Measurements on unstrained CoSi2 (Fm-3m) find a Young's modulus of 160 GPa.
Task: estimate the DFT-PBEsol result for monoclinic CoSi2 (space group C2/m, monoclinic) (keeping the CoGe2 lattice).
Answer: density of states within about 0.2 eV of the Fermi energy 0.460 states/eV per atom, G_VRH 52.84 GPa, Hill Young's modulus EH 132.1 GPa, Poisson's ratio (Voigt–Reuss–Hill average) 0.250, longitudinal wave velocity of the polycrystalline aggregate 5.917 km/s and transverse wave speed cT in a polycrystalline solid 3.417 km/s

Q: What does DFT-PBEsol give for BaCu4As2 (space group R-3m) (+0.8% biaxial strain in the (0001) plane)?
A: The density of states within about 0.2 eV of the Fermi energy is 0.259 states/eV per atom, the strain energy per atom is 1.191 meV per atom and the avg. in-plane stress (+ = tension) is 1.529 GPa.

Q: What does optB88-vdW give for L10 VRh?
A: The density of states within about 0.2 eV of the Fermi energy is 1.134 states/eV per atom and the average Fermi velocity is 4.323 10⁵ m/s.

Q: What does r2SCAN+rVV10 give for Tl5CuO2Te (space group P4/mmm)?
A: The density of states within about 0.2 eV of the Fermi energy is 0.308 states/eV per atom.

Task: estimate the DFT-PBEsol result for rhombohedral Ta3Ru4Zn (space group R-3m, rhombohedral).
Answer: density of states within about 0.2 eV of the Fermi energy 0.534 states/eV per atom

Task: estimate the DFT-PBEsol result for cubic Nb3Sn ((110) plane strained biaxially by -3%, remaining dimensions unchanged) (remark: doubtful: the cells may differ in a second way, such as a distortion that only some of them made, so their differences needn't come from the stated change).
Answer: density of states within about 0.2 eV of the Fermi energy 1.276 states/eV per atom

Task: estimate the DFT (LDA) result for Mn3CoNi4 (space group P4/mmm).
Answer: density of states within about 0.2 eV of the Fermi energy 1.608 states/eV per atom, spin polarization around the Fermi energy -3.88 % and maximum local spin moment 1.623 μB

Q: What does WC give for TaSSe (space group R3m)?
A: The density of states within about 0.2 eV of the Fermi energy is 0.776 states/eV per atom and the average Fermi velocity is 2.668 10⁵ m/s.

Task: estimate the DFT-PBEsol result for tetragonal ZrNiGe4 (space group P4/mmm, tetragonal).
Answer: density of states within about 0.2 eV of the Fermi energy 0.443 states/eV per atom

Task: estimate the rev-vdW-DF2 result for trigonal Zr3SSe3Te2 (space group P3m1, trigonal) (+1.2% (0001) biaxial strain).
Answer: density of states within about 0.2 eV of the Fermi energy 0.236 states/eV per atom, strain energy per atom 2.399 meV per atom and avg. in-plane stress (+ = tension) 1.288 GPa

Task: estimate the HSE12s+SOC result for tetragonal Sc4AsSe3 (space group I4/mmm, tetragonal).
Answer: density of states within about 0.2 eV of the Fermi energy 0.378 states/eV per atom

Q: What does r2SCAN-L give for tetragonal RhCo6Pt (space group P4/mmm, tetragonal)?
A: The density of states within about 0.2 eV of the Fermi energy is 1.119 states/eV per atom, the spin polarization around the Fermi energy is -66.27 % and the maximum local spin moment is 1.842 μB.